r2SCAN run on amorphous Ba31Ti10Te59 oxide (remark: a learned potential made the glass) finished: total dielectric constant (electronic + ionic) = 16.773
r2SCAN+rVV10 run on glassy 61B₂O₃–30BaO–9Al₂O₃ (mol%) (remark: a learned potential made the glass) finished: phonon heat capacity Cv(500 K) in the harmonic approximation = 0.784 J g⁻¹ K⁻¹, phonon heat capacity Cv(600 K) in the harmonic approximation = 0.842 J g⁻¹ K⁻¹
r2SCAN+rVV10 run on amorphous Zn70In30 oxide (remark: a learned potential made the glass) finished: volumetric mass density = 6.028 g/cc, Young's modulus (Y) = 93.548 GPa, cation coordination number (mean) = 4.539, average distance between bonded atoms = 2.047 Å, formation energy = -1.600 eV atom⁻¹
r2SCAN+D3 run on glassy Sb₂₄Ge₂₁Si₈Se₄₇ (remark: a learned potential made the glass) finished: computed band gap excluding tail states = 1.351 eV
r2SCAN+rVV10 run on amorphous Ta38Al36Ti26 oxide (remark: a learned potential made the glass) finished: density d = 5.46 g/cc
r2SCAN with HSE06's shift run on glassy Hf₀.₅Al₀.₁₈Si₀.₁₈Zr₀.₁₄O₀.₈₇₇N₀.₆₈₉ (remark: a learned potential made the glass) finished: computed Tauc optical gap = 3.601 eV, refractive index n at λ = 633 nm = 2.277
HSE06 run on glassy Si₀.₄₈Y₀.₄₁La₀.₁₁O₁.₃₃₁N₀.₂₇₃ (remark: a learned potential made the glass) finished: computed band gap including tail states = 4.550 eV
r2SCAN run on melt-quenched amorphous Fe₆₄B₂₉Sc₇ (remark: a learned potential made the glass) finished: density d = 6.58 g/cc